We ran rev-vdW-DF2 on NH3 adsorbed on Al-terminated D023-ZrAl3(110) and found that its shortest bond from adsorbate N to surface Al is 2.09 Å and its N-H bond length within the adsorbate is 1.03 Å.